Ge2Sb4Se3Te5 (Cm, monoclinic) was studied in DFT (LDA) (remark: doubtful), where its electron band mass equals 0.15 m_0.

Within PBE+D3, the (11-20) facet of Cd2SeTe (R3m, rhombohedral) (6.7 Å film) (remark: doubtful: it includes the strain energy of another functional's geometry) is found to have a surface energy of 0.41 J m-2.

The (11-20) surface of ilmenite-type MgSnO3 (R-3) (8.0 Å film) was studied in DFT-HSE06, where its calculated smallest direct gap equals 2.802 eV.

Within SevenNet-l3i5 (machine-learned potential), TaSiC2 (P6_3mc, hexagonal) is found to have a ΔE_f of -0.01 eV/atom.

The (100) facet of Ga2InAs3 (Imm2, orthorhombic) (4.1 Å film) was studied in DFT (LDA), where its calculated smallest direct gap equals 1.631 eV.

Within DFT-PBE, Pb3SnCs4F12 (Im-3m, cubic) is found to have an electron band mass of 0.38 m_0.

Within HSEsol, HgCd2SeTe2 (P3m1, trigonal) is found to have a calculated electronic band gap of 0.44 eV.

L12-ordered Pt3Ni was studied in DFT-PBEsol, where its atomic volume equals 14.0 A^3/atom.

The point defect Hf_i^0 in TiHf3Se8 (P2/m, monoclinic) (24-atom cell, from the pure elements) was studied in PBE+D3(BJ) (remark: doubtful), where its formation energy equals -1.81 eV.

A (001) surface slab of In2Cd (about 8 Å thick ({111} on the underlying cubic axes), with Al for the outermost In) was studied in LDA (VWN)+SOC (remark: doubtful: the k-mesh, or the interpolation on it, may be too coarse), where its density of states within about 0.2 eV of the Fermi energy equals 0.761 states/eV per atom.

The point defect As_Si^0 in Cs2SiAs2 (Ibam, orthorhombic) (30-atom cell, from the pure elements) was studied in DFT-PBEsol, where its formation energy equals 1.15 eV.

The (0001) facet of β-Si3N4 (4.4 Å film) was studied in DFT-PBE (remark: doubtful: it includes the strain energy of another functional's geometry), where its surface energy equals 2.79 J m-2. When Si3N4 (phase not stated) is measured, the mean surface energy is 1.8 J/m² (powder, clean, not oxidised).

Within DFT-HSE06, Ge substituting for Bi in K2AgBi (Cmcm) (25% Ge) is found to have a calculated max. energy gap near E_F of 0.663 eV, a calculated ε(lowest unoccupied) − ε(highest occupied) of 0.663 eV, a net spin magnetic moment per cell of 1 Bohr magnetons and a max. atomic spin moment m_s of 0.252 Bohr magnetons.

Within PBE0@PBE, rorisite (CaFCl) (P4/nmm, tetragonal) is found to have a calculated electronic band gap of 8.20 eV.

Within DFT-PBEsol, a sheet of SnSb2Te4 is found to have an electron affinity (EA) of 4.22 eV.

The (110) facet of LuLaN2 (P4/mmm, tetragonal) (12.4 Å film) was studied in DFT (LDA) (remark: doubtful: the k-points may have missed a band edge, or a crossing of bands), where its calculated smallest direct gap equals 0.157 eV.

TiCuLi2NaSe4 (P-42m, tetragonal) was studied in DFT-PBE, where its frequency of the highest optical mode at Γ in the computed cell equals 393.1 cm⁻¹.

Within DFT (LDA), the (11-20) facet of SnBeAs2 (R3m, rhombohedral) (5.9 Å film) is found to have an E_vac − E_F of 5.42 eV.

Within DFT-r2SCAN, NbWAl6 (Cmmm) (remark: doubtful) is found to have a density of states within about 0.4 eV of the Fermi energy of 0.312 states/eV per atom.

rock-salt LiCl (Fm-3m) was studied in GW (G₀W₀@PBE), where its calculated electronic band gap equals 8.77 eV. When it is measured, the band gap is 9.4 eV (NaCl structure).

The point defect Pd_Pt (next to 4 Ge, 4 Pt and 2 Si) in NiPt3SiGe3 (Pm, monoclinic) (8.33% Pd) was studied in DFT-PBE, where its density of states within about 0.4 eV of the Fermi energy equals 0.331 states/eV per atom.

B20 RuGe was studied in DFT (LDA), where its atomic volume equals 13.8 A^3/atom.

Sb substituting for S (site 1 of 3) in TaMoS3Se (P3m1) (1 in 12) was studied in r2SCAN+D3(BJ), where its lattice parameter a equals 3.261 angstrom, its c lattice constant equals 12.80 angstrom, its mean distance between the dopant and its 3 nearest neighbours equals 2.905 angstrom and its volumetric strain based on volume per atom equals 1.883 %.

Within HSE06@PBE, the point defect V_Se^0 (site 2 of 7) in W4Se7Te (P3m1, trigonal) (36-atom cell) is found to have a calculated max. energy gap near E_F of 0.946 eV and a calculated ε(lowest unoccupied) − ε(highest occupied) of 0.946 eV.

Within PBE+D3(BJ), a 2D sheet of CdI2-type MgI2 (2 layers) is found to have an energy of cleavage of 0.22 J m-2.

A neutral Zn-on-Te antisite in ZnTe (I-4m2) (under +1.2% of biaxial strain in the (001) plane, 32-atom cell) was studied in DFT-PBE, where its net spin magnetic moment per cell equals 1.946 Bohr magnetons and its max. atomic spin moment m_s equals 0.180 Bohr magnetons.

The (10-10) facet of wurtzite InSb (12.1 Å film) was studied in DFT-PBE, where its electron affinity (EA) equals 4.08 eV. As measured, InSb (F-43m) has an electron affinity of 4.59 eV (300 K).

Within DFT-PBE, RuZrO4 (Cmmm, orthorhombic) is found to have a max. atomic spin moment m_s of 0.971 Bohr magnetons.

Within SCAN, the point defect Sr_Ba in PbHgBa (C2/m, monoclinic) (25% Sr) is found to have a density of states within about 0.4 eV of the Fermi energy of 0.272 states/eV per atom.

The (110) facet of WNb (Cmme, orthorhombic) (9.2 Å film) was studied in DFT-PBEsol, where its surface energy equals 3.26 J m-2.

Pb5S4Se (I4/mmm) was studied in PET-OMAD-S (machine-learned potential), where its Hill shear modulus equals 24.45 GPa, its Young's modulus (Voigt–Reuss–Hill average) equals 63.51 GPa, its C11 equals 85.16 GPa, its C12 equals 61.08 GPa, its C13 equals 11.66 GPa and its C33 equals 134.0 GPa.

Within DFT-PBEsol, the (11-20) facet of NaSbTe2 (P3m1, trigonal) (7.8 Å film) (remark: doubtful: the cells may differ in a second way, such as a distortion that only some of them made, so their differences needn't come from the stated change) is found to have a nearest-neighbor distance averaged over all atoms of 2.842 angstrom and a smallest interatomic separation of 2.722 angstrom.